Calculated properties

1. Sc6Pt2S (space group P21/c): r2SCAN total spin magnetic moment with spin-orbit coupling 0.63 μB per formula unit
2. orthorhombic Ti4Ir3Pd (space group Pmma): r2SCAN NN Ti–Ir separation 2.64 angstrom, NN Ti–Pd separation 2.71 angstrom